{"formula": "SrGaPO", "sg": "P3m1", "xc": "GGA-PBEsol", "wavenumber of the lowest-lying optical phonon at the Brillouin zone centre (negative if imaginary) [1/cm]": 102.6, "⟨ε∞⟩": 7.214, "polarization-averaged long-wavelength refractive index": 2.686, "birefringence (ne − no)": -0.636}